When calcium rhodium silicide (Ca$_{2}$RhSi$_{3}$) in Fmmm is calculated with r²SCAN, the wavelength of the reflectance dip is 450 nm and the reflectance R(λ$_{dip}$) is 37 %.
We ran r2SCAN+rVV10 on SrCa2GaN in P4/mmm and found that its wavelength of the reflectance dip is 650 nm and its reflectance R(λ$_{dip}$) is 25 %.
When intermetallic ZnGa$_{5}$Al$_{4}$ in C2/m is calculated with r²SCAN, the wavelength of the reflectance dip is 700 nm and the reflectance R(λ$_{dip}$) is 80 %.
We ran r²SCAN on ScSe in P63/mmc and found that its wavelength of the reflectance dip is 400 nm and its reflectance R(λ$_{dip}$) is 20 %.
We ran r²SCAN on intermetallic SrZn$_{2}$ in P6$_{3}$/mmc and found that its wavelength of the reflectance dip is 700 nm and its reflectance R(λ$_{dip}$) is 61 %.
When intermetallic Au$_{2}$PdGa in P4/mmm is calculated with r²SCAN, the wavelength of the reflectance dip is 470 nm and the reflectance R(λ$_{dip}$) is 45 %.
We ran r²SCAN on calcium lanthanum nickel arsenide (CaLaNi$_{2}$As$_{2}$) in P$\bar{3}$m1 and found that its wavelength of the reflectance dip is 710 nm and its reflectance R(λ$_{dip}$) is 40 %.
When lutetium nickel silicide (LuNi$_{2}$Si$_{2}$) in I4/mmm is calculated with r²SCAN, the wavelength of the reflectance dip is 470 nm and the reflectance R(λ$_{dip}$) is 36 %.
When intermetallic BaMgIn in Pnma is calculated with r²SCAN, the wavelength of the reflectance dip is 560 nm and the reflectance R(λ$_{dip}$) is 48 %.
When yttrium rhodium platinum germanide (Y$_{2}$RhPt$_{3}$Ge$_{4}$) in P$\bar{4}$m2 is calculated with r²SCAN, the wavelength of the reflectance dip is 470 nm and the reflectance R(λ$_{dip}$) is 40 %.
When Hf2Pd3 in C2/m is calculated with r²SCAN, the wavelength of the reflectance dip is 540 nm and the reflectance R(λ$_{dip}$) is 37 %.
When intermetallic Sr$_{2}$MgIr$_{2}$ in Immm is calculated with r²SCAN, the wavelength of the reflectance dip is 420 nm and the reflectance R(λ$_{dip}$) is 40 %.
We ran r²SCAN on strontium gallium silicide (SrGaSi) in P6$_{3}$/mmc and found that its wavelength of the reflectance dip is 400 nm and its reflectance R(λ$_{dip}$) is 38 %.
When La$_{8}$NSe$_{4}$S$_{3}$ in R$\bar{3}$m is calculated with r2SCAN+rVV10, the wavelength of the reflectance dip is 530 nm and the reflectance R(λ$_{dip}$) is 10 %.
We ran r²SCAN on intermetallic LaIrPdGa$_{2}$ in P4/nmm and found that its wavelength of the reflectance dip is 500 nm and its reflectance R(λ$_{dip}$) is 47 %.
We ran r²SCAN on intermetallic Sc$_{5}$HfPt$_{6}$ in Immm and found that its wavelength of the reflectance dip is 450 nm and its reflectance R(λ$_{dip}$) is 13 %.
When intermetallic YMgAl$_{4}$ in P$\bar{3}$m1 is calculated with r²SCAN, the wavelength of the reflectance dip is 600 nm and the reflectance R(λ$_{dip}$) is 65 %.
When magnesium palladium arsenide (MgPdAs) in F$\bar{4}$3m is calculated with r²SCAN, the wavelength of the reflectance dip is 540 nm and the reflectance R(λ$_{dip}$) is 12 %.
We ran r²SCAN on magnesium antimonide (Mg$_{2}$Sb) in P4/nmm and found that its wavelength of the reflectance dip is 720 nm and its reflectance R(λ$_{dip}$) is 36 %.
When calcium platinum silicide (CaPt$_{2}$Si) in P6$_{2}$22 is calculated with r²SCAN, the wavelength of the reflectance dip is 580 nm and the reflectance R(λ$_{dip}$) is 39 %.
When HfTi4Al in Cmmm is calculated with r²SCAN, the wavelength of the reflectance dip is 470 nm and the reflectance R(λ$_{dip}$) is 52 %.
When intermetallic BaSn in I4$_{1}$/amd is calculated with r²SCAN, the wavelength of the reflectance dip is 550 nm and the reflectance R(λ$_{dip}$) is 40 %.
When intermetallic Y$_{2}$Pd$_{7}$Al$_{12}$ in P$\bar{6}$ is calculated with r²SCAN, the wavelength of the reflectance dip is 410 nm and the reflectance R(λ$_{dip}$) is 47 %.
When intermetallic CaMgAuGa in Amm2 is calculated with r²SCAN, the wavelength of the reflectance dip is 620 nm and the reflectance R(λ$_{dip}$) is 52 %.